Crystal	Case	Theory	Remark	Result
Pt_W in a-W₅₀Si₂₀N₃₀	mean over sites	PBEsol on r²SCAN geometries	not checked against measurements; a learned potential made the glass; only 2 sites gave a value; sites were chosen for an easy hop of the host's atom	impurity–vacancy binding energy with a neighboring V_W (positive values mean attraction) 0.18 eV; Q − Q_self for the vacancy hop, with W as the self-diffusing atom (barrier difference less binding) -1.28 eV
Zr_W in a-W₃₉Si₂₃N₃₈	mean over sites	RPBE on r²SCAN geometries	not checked against measurements; a learned potential made the glass; some hops don't start from their lowest state; sites were chosen for an easy hop of the host's atom	impurity–vacancy binding energy with a neighboring V_W (positive values mean attraction) -0.05 eV; energy barrier for hopping into an adjacent W vacancy 0.79 eV; Q − Q_self for the vacancy hop, with W as the self-diffusing atom (barrier difference less binding) -0.45 eV
In_W in a-Ni₅₅W₄₅	mean over sites	PBEsol on r²SCAN geometries	not checked against measurements; a learned potential made the glass; only 1 site gave a value; sites were chosen for an easy hop of the host's atom	impurity–vacancy binding energy with a neighboring V_W (positive values mean attraction) 0.59 eV
P_W in a-W₆₄B₂₀N₁₆	mean over sites	PBEsol on r²SCAN geometries	not checked against measurements; a learned potential made the glass; some hops don't start from their lowest state; some hops differ from the host atom's; only 2 sites gave a value; sites were chosen for an easy hop of the host's atom	impurity–vacancy binding energy with a neighboring V_W (positive values mean attraction) -0.08 eV; Q − Q_self for the vacancy hop, with W as the self-diffusing atom (barrier difference less binding) -0.51 eV
Bi_W in a-W₃₆Si₁₄N₅₀	mean over sites	PBEsol on r²SCAN geometries	not checked against measurements; a learned potential made the glass; only 1 site gave a value; sites were chosen for an easy hop of the host's atom	impurity–vacancy binding energy with a neighboring V_W (positive values mean attraction) 0.85 eV; Q − Q_self for the vacancy hop, with W as the self-diffusing atom (barrier difference less binding) -0.56 eV